1. LaY2Tl3S3TeSe2 (Cm): HSE06 hybrid DFT calculated band-gap energy 2.1 eV
2. antiperovskite Ca3SnO (Pm-3m), under biaxial strain of +2.25% in the (110) plane: HSE06 hybrid DFT calculated band-gap energy 0.4 eV
3. Zr4AuGe (I422): GGA-PBEsol calculated band-gap energy 0.0 eV
4. PGaSO6 (P312): HSE06 hybrid DFT calculated band-gap energy 2.0 eV